Calculated properties

At the r2SCAN level, orthorhombic In2STe2 in Imm2 (remark: without LO-TO splitting) shows a top optical phonon of 332 cm-1.
At the r2SCAN level, tetragonal CsCl2 in I4/mmm (-1.5% uniaxial deformation along [100]) (remark: without LO-TO splitting) shows a top optical phonon of 340 cm-1.
At the LDA level, rhombohedral Bi in R-3m (remark: without LO-TO splitting) shows a top optical phonon of 98 cm-1. In the lab, Bi (R-3m) shows a highest zone-centre phonon of 90 cm⁻¹ (rhombohedral, single crystal, 300 K, Raman scattering).
At the r2SCAN level, rhombohedral Mg2Cd4ZnSe7 in R3m (remark: without LO-TO splitting) shows a top optical phonon of 321 cm-1.
According to PET-MAD-S 1.6 (machine-learned potential), tetragonal Zr2MoPd in P4/mmm (at the lattice parameters of Ti2MoPd) (remark: without LO-TO splitting) has a top optical phonon of 267 cm-1.
At the MACE-MPA-0 (machine-learned potential) level, hexagonal CsLiS in P-6m2 (remark: without LO-TO splitting) shows a top optical phonon of 339 cm-1.
At the PBEsol level, LiNbPtHg in F-43m (remark: without LO-TO splitting) shows a top optical phonon of 384 cm-1.
At the r2SCAN level, monoclinic Rb2Li2PtO4 in C2/m (at the lattice parameters of K2Li2PtO4) (remark: without LO-TO splitting) shows a top optical phonon of 745 cm-1.
According to r2SCAN, orthorhombic Ca4OS3 in Pmn2_1 (under +1.2% shear between [100] and [010]) (remark: without LO-TO splitting) has a top optical phonon of 380 cm-1.
At the r2SCAN level, cubic Y6InBiO2 in Fm-3m (-0.5% uniaxial deformation along [110]) (remark: without LO-TO splitting) shows a top optical phonon of 365 cm-1.
According to r2SCAN, rhombohedral Lu4S in R-3m (remark: without LO-TO splitting) has a top optical phonon of 294 cm-1.
At the r²SCAN+D3(BJ)-ATM level, RbB2NbO6 in R-3 (on the lattice of KB2NbO6) (remark: without LO-TO splitting) shows a top optical phonon of 1265 cm-1.
According to optPBE-vdW, orthorhombic VPd in Pmma (+0.75% uniaxial deformation along [100]) (remark: without LO-TO splitting) has a top optical phonon of 225 cm-1.
At the PBEsol level, tetragonal Ni2AuZn3 in P4/mmm (at the lattice parameters of Ni2AuCu3) (remark: without LO-TO splitting) shows a top optical phonon of 269 cm-1.
According to r2SCAN, PbSe2 in I4/mcm (+0.75% biaxial strain in the (001) plane) (remark: without LO-TO splitting) has a top optical phonon of 266 cm-1.
At the PBEsol level, rhombohedral NiY2GeO6 in R-3 (remark: without LO-TO splitting) shows a top optical phonon of 688 cm-1.